DFT results

We ran EAM (force field) on orthorhombic Mo2PtNi (#25) and found that its bulk modulus B0 is 132 GPa.

When tetragonal Hf2RuZn (#123) is calculated with PBEsol, the bulk modulus B0 is 160 GPa.

When tetragonal Hf4AgCu (#123) is calculated with SevenNet-0 (machine-learned potential), the bulk modulus B0 is 121 GPa.

We ran PBEsol on NaYIn2Cl6 (R3) and found that its bulk modulus B0 is 17 GPa.

We ran PBEsol on Sc3GaPb (Pm-3m) and found that its bulk modulus B0 is 59 GPa.

We ran SevenNet-l3i5 (machine-learned potential) on rhombohedral K2TlAsI6 (#146) and found that its bulk modulus B0 is 5 GPa.

We ran LDA on tetragonal Zr2TiCu (#123) and found that its bulk modulus B0 is 126 GPa.

When orthorhombic Cu5Al (#65) is calculated with MACE-MPA-0 (machine-learned potential), the bulk modulus B0 is 128 GPa.

We ran PBEsol on monoclinic CsRb2InCl4 (#10) and found that its bulk modulus B0 is 18 GPa.

We ran PET-OMat-S (machine-learned potential) on tetragonal NaMg2AlS4 (#121) and found that its bulk modulus B0 is 48 GPa.

We ran HSE06 on hexagonal Ta4Cr3 (#191) and found that its bulk modulus B0 is 240 GPa.

We ran PET-OMAD-S (machine-learned potential) on Ta2NbAsB2 (Amm2) (remark: doubtful: the cell is unstable against strain in DFT) and found that its bulk modulus B0 is 200 GPa.